Simulation summary

bare amorphous InGaZnO4, N atom (in C10H30N5Ta; bonded to 2 C and Ta, and to Ga of the surface; one of 2 alike) of reacted Ta(NMe2)5 (split into C8H24N4Ta (on Ga and O) and C2H6N (on Ga)), coverage 0.86 per nm² by r2SCAN+rVV10 (remark: one small patch, and a learned potential made the glass; other products may be lower) → smallest bond length d(N–C) 1.48 Å, longest N–C bond 1.49 Å, N–Ta bond length 2.43 Å, N–Ga bond length to the surface 1.93 Å, vertical offset Δz from the highest non-H atom of the pre-adsorption surface -0.1 Å
methylated amorphous SiO2 (a model of SiOCH), with 2.8 Si-CH3 and 1.4 OH per nm², reaction O-H* + Ru(tmm)(CO)3 → O-Ru(CO)3(tmm·H)* (Ru(tmm)(CO)3 = tricarbonyl(trimethylenemethane)ruthenium) at a full inhibitor layer of (dimethylamino)dimethyl(3,3,3-trifluoropropyl)silane (bound by SiMe2(C2H4CF3)(NMe2) + H* → SiC5H10F3* + C2H7N; 0.7 per nm²), 1.45 nm² cell, gas at 10 Pa by transition-state theory on rev-vdW-DF2//r2SCAN+rVV10 (remark: not checked against measurements; an unconfirmed saddle; includes a rearrangement of the surface; one patch of a glass that a learned potential made; the product can fall back, so it assumes a further step that takes 1 s; the slab may have a lower form; with estimated vibrations) → log₁₀ of the net reaction rate per surface site (s⁻¹) at 150 °C, side reactions ignored -22.7, log₁₀ of the net reaction rate per surface site (s⁻¹) at 250 °C, side reactions ignored -21.1, log₁₀ of the net reaction rate per surface site (s⁻¹) at 350 °C, side reactions ignored -19.9